Computed values

Na4CdP2 (space group R-3m) by r2SCAN -> bulk modulus 26 GPa